At the B3LYP-D4/C-PCM with 12 explicit outer waters level, aqueous-phase [Co(C6H5N3)2(H2O)4]2+ (octahedral, quartet, ligand bound by 2 ring N, protonated at ring N ×2; ligand, in any protonation state: benzotriazole) shows a mean bond length from Co to the ligand's ring N of 2.146 Å, a mean bond length from Co to water of 2.143 Å, a number of hydrogen bonds donated to the outer waters of 10 and a number of hydrogen bonds accepted from the outer waters of 3.